First-principles data

The (010) surface of InAl3P3As (Cm) (6.0 Å film) was studied in HSE06, where its calculated Eg (direct) equals 1.132 eV.
Within HISS+SOC, a (010) slab of orthorhombic-I hafnium(IV) oxide (Pbca) (5.0 Å thick film) is found to have a calculated Eg (direct) of 6.143 eV. Experiment gives bulk HfO2 (phase not stated) a smallest direct gap of 5.9 eV.